Simulation summary

compound, symmetry, functional, per-atom electron population of the occupied Ga(4s) states, occupied Ga 4s band center relative to the Fermi level [eV], per-atom electron population of the occupied Ga(4p) states, per-atom electron population of the occupied Bi(6s) states, occupied Bi 6s band center relative to the Fermi level [eV], per-atom electron population of the occupied Bi(6p) states
gallium bismide, Fmmm, r2SCAN+rVV10, 1.4, -5.11, 1.7, 1.9, -10.73, 3.0